First-principles data

electron-impact fragmentation of VO(NH2)2 gas into the positive ion VO(NH2)⁺ and the negative ion NH2⁻ by B2GP-PLYP-D3(BJ)//ωB97X-D3(BJ) (remark: not checked against measurements; spin-contaminated) => thermodynamic threshold energy at 0 K 10.86 eV
the gas-phase dissociative ionization e⁻ + SiMe2I2 → SiMeI2⁺ + CH3 + 2 e⁻ by PBE0-D3(BJ)//ωB97X-D3(BJ) (remark: not checked against measurements) => thermodynamic threshold energy at 0 K 10.64 eV